DFT results

| crystal | symmetry | system | theory | shortest distance between the two B atoms [Å] |
|---|---|---|---|---|
| BGe₅N₈ | Cc, #9 | dopant pair: middle | DFT (r2SCAN) | 3.731 |
| K₈BC₇ | P1, #1 | dopant pair: middle | hybrid DFT (HSE06) | 4.689 |